Computed values

formula & theory & remark & result \\
\hline
Ta(110) slab with a single Mn-for-Ta substitution at 4.6 Å depth & rev-vdW-DF2 & a lower magnetic state may have been missed & Mn height above the topmost atoms of the clean surface -4.63 Å; off-site displacement of Mn 0.06 Å; Mn–Ta nearest-neighbour distance 2.74 Å; partial charge on Mn from Bader analysis -0.54 e; greatest distance moved by a host atom 0.15 Å \\
Mn in place of one W atom in the top plane of the W(110) surface & rev-vdW-DF2 & - & Mn height above the topmost atoms of the clean surface -0.07 Å; off-site displacement of Mn 0.07 Å; Mn–W nearest-neighbour distance 2.64 Å; partial charge on Mn from Bader analysis 0.11 e; change in the slab's magnetic moment 2.3 μB; greatest distance moved by a host atom 0.02 Å \\
Mn in place of one Ir atom in the top plane of the Ir(111) surface & rev-vdW-DF2 & - & Mn height above the topmost atoms of the clean surface 0.07 Å; off-site displacement of Mn 0.07 Å; Mn–Ir nearest-neighbour distance 2.73 Å; partial charge on Mn from Bader analysis 0.80 e; change in the slab's magnetic moment 2.7 μB; greatest distance moved by a host atom 0.02 Å \\